First-principles data

[HSE06] Ru4FeIr4 [I4/mmm] (remark: doubtful: it includes the strain energy of another functional's geometry): heat of formation = 0.0 eV atom⁻¹
[SG4] Pt8Te3Se5 [Cm] (remark: doubtful: it includes the strain energy of another functional's geometry): heat of formation = -0.3 eV atom⁻¹
[PET-OMAD-S (machine-learned potential)] Y2ScZn [P4mm]: heat of formation = -0.2 eV atom⁻¹
[HSE06] cubic Cs₂F₆IrK [Fm3̄m]: heat of formation = -2.5 eV atom⁻¹
[PET-OMAD-S+D3(BJ) (machine-learned potential)] rhombohedral Bi₂S₂Te [R3m], free-standing 2D crystal, 1-layer-thick film: heat of formation = -0.3 eV atom⁻¹
[HSE06+D3(BJ)] monoclinic ordered HfS₀.₅Se₁.₅ [P2₁/m], free-standing 2D crystal, 1-layer-thick film (remark: doubtful: it includes the strain energy of another functional's geometry): heat of formation = -1.5 eV atom⁻¹
[HSE06] cubic Au₂MgSn [Fm3̄m] (remark: doubtful: it includes the strain energy of another functional's geometry): heat of formation = -0.3 eV atom⁻¹
[PET-OMAD-S (machine-learned potential)] AlSiP3 [Pnma]: heat of formation = -0.3 eV atom⁻¹
[PBEsol] tetragonal Ca₆GaZn [I4/mmm]: heat of formation = -0.2 eV atom⁻¹
[BEEF-vdW] monoclinic Au₄HfHg [C2/m] (remark: doubtful: it relaxed to a cell whose proportions differ from the given one's by over 8%): heat of formation = -0.2 eV atom⁻¹
[PBEsol] hexagonal MnNi₅ [P6̄2m]: heat of formation = 0.0 eV atom⁻¹
[BEEF-vdW] trigonal BC₅Ga₆Nb₁₂ [P3̄1m]: heat of formation = -0.6 eV atom⁻¹
[rev-vdW-DF2] monoclinic ordered Sn₀.₅Ge₀.₅Se₂ [P2₁/m]: heat of formation = -0.2 eV atom⁻¹
[r2SCAN+SOC] rhombohedral GaIn₄Se₂Te₃ [R3̄m] (remark: doubtful: it includes the strain energy of another functional's geometry): heat of formation = -0.4 eV atom⁻¹
[optB88-vdW] rhombohedral BaCuGeSr [R3m] (remark: doubtful: it includes the strain energy of another functional's geometry): heat of formation = -0.4 eV atom⁻¹
[vdW-DF3-opt1] Nb2IrPdSi2 [Pmc21] (remark: doubtful: it includes the strain energy of another functional's geometry): heat of formation = -0.8 eV atom⁻¹